Cr(CO)6/m-ZrO2(-111) (clean surface), coverage 0.75 × 10¹⁴ cm⁻², molecular state by rev-vdW-DF2//r²SCAN+rVV10 (remark: not checked against measurements) → adsorption energy E_ads (negative = exothermic) -1.06 eV
NH2/H-terminated GaN(10-10) (one NH2 on each surface Ga, one H on each surface N), band of the bend of NH bonded to three Ga (the higher in wavenumber of 2 such; one mode per cell) at the reacting site before the step N-H* + SiMe3(NMe2) → N-SiMe3* + HNMe2, cell covering 1.0 square nanometres by rev-vdW-DF2 (remark: not checked against measurements) → infrared intensity per cell for polarization perpendicular to the surface 0.0 km/mol
initially pristine α-Al2O3(1-102) with HF adsorbed at 8.2 nm⁻², simulation cell with a 1.22 nm² cross-section parallel to the surface by RPBE//r²SCAN+rVV10 → vacuum level shift relative to the unmodified surface, referenced to the electrostatic potential deep in the slab 2.48 eV
carbon diffusion along the (10-11)[1-210] symmetric tilt grain boundary in hexagonal close-packed ruthenium by RPBE (remark: the same calculation in r2SCAN missed its lab check) → diffusion barrier of interstitial C along [1-210] 0.97 eV, diffusion barrier of interstitial C along [10-1-2] 1.74 eV
wurtzite zinc(II) oxide (space group P6_3mc, hexagonal), missing Zn atom paired with N replacing O, total spin moment of 2 μB in the +1 charge state and 1 μB in the 0 charge state, with a metastable structure in the +1 charge state by DD-r²SCAN (remark: one charge is never the lowest (negative U); such values missed their lab check) → E_rel (q = +1, from the q = 0 geometry) 1.38 eV, electron–phonon coupling strength (Huang–Rhys factor) in charge state +1, from the geometry of charge state 0 43, effective phonon energy ħΩ in charge state +1, along the +1/0 configuration coordinate 29 meV, effective phonon energy ħΩ in charge state 0, along the +1/0 configuration coordinate 34 meV, spectral width of the emission at T = 0 K (h⁺ capture, initial q = 0) 0.49 eV
In-Ga-Zn oxide (amorphous, 1:1:2 metal atomic ratio), Zn atom (bonded to 4 O; 2.52 Å from the defect) at an O vacancy holding two H (charge +2; as one H on metal and a hydroxyl; the missing O was bonded to 2 In and 2 Zn; nearest metals Zn at 1.9 Å, In at 2.2 Å, In at 2.5 Å, Zn at 2.6 Å and Ga at 3.3 Å) by r²SCAN (remark: not checked against measurements; a learned potential made the glass; without the cell's charged background, about 0.2 eV higher per unit of positive charge; with the core hole its sign may differ) → initial-state Zn 1s core-level binding energy shift relative to the Zn average in the defect-free film 0.19 eV, defect-induced initial-state shift in the Zn 1s binding energy of the same atom 0.53 eV
rearranged bare C54-TiSi2(001) carrying 5.1 adsorbed O per nm², simulation cell with a 1.57 nm² cross-section parallel to the surface by r²SCAN+rVV10 (remark: a rebuilt layer, which a real surface needn't reach) → mean Bader charge of added O bonded to 1 Si and 1 Ti -1.44 e, average O–Si bond distance of added O atoms bonded to 1 Si and 1 Ti 1.617 Å, mean oxygen–titanium bond length for newly added oxygen bonded to 1 silicon and 1 titanium 1.885 Å
diamond(111), with one H on each top C atom, after replacing 1.1 H per nm² by F, reaction H(surface) + 1/2 F2(g) → F(surface) + 1/2 H2(g), 0.88 nm² cell by HSE06//r²SCAN+rVV10 (remark: r2SCAN+rVV10 missed its lab check on metals) → average reaction energy from zero to this coverage -2.06 eV
Si0.5Ge0.5(100)-(2×1) with one H per dimer atom and 4.9 F per nm² substituted for H, recoil ejection of F from the surface, kick along the outward normal to the F atom, which has 1 F-Si bond to the surface and is outermost, 1.22 nm² cell at 0 K, one trajectory after a recoil of 5.167 eV, the departing fragment being the kicked atoms with any ligands that hung on them, less any that have broken away by r²SCAN molecular dynamics (remark: may be off, as the trajectory didn't conserve energy well) → F_max, restoring force on the departing fragment 4.45 eV/Å, height of the departing fragment above its starting position at the greatest restoring force 1.41 Å
sphalerite-structure BeO:Zn (8.33 at.% of cations), cell and ions relaxed to zero stress, single Be44Zn4O48 SQS cell by r²SCAN+rVV10 → cell volume divided by the number of cation sites 14.33 Å^3
the reaction Ni(tmeda)Cl* + Al(CH3)2Cl2* → Ni(tmeda)(CH3)Cl* + Al(CH3)Cl2* on Al-terminated Ni2Al3(10-11), tmeda: tetramethylethylenediamine by harmonic transition-state theory on optB88-vdW//rev-vdW-DF2 (remark: the same calculation in rev-vdW-DF2 missed its lab check on barriers; a bond is so stretched that an adsorbate may be little more than its pieces; the barrier may be far too high, as the path may not begin at the reactant's lowest pose; further bonds break past the saddle) → log10 kb (s⁻¹ per site, unit coverages) at 300 °C -1.3
ferroelectric orthorhombic hafnia, H interstitial defect paired with Ta replacing Hf, charge -2, C1 symmetry, local vibrational mode: the highest of 3 by r²SCAN → kinetic energy distribution (KED) fraction for the H atom in the defect 0.99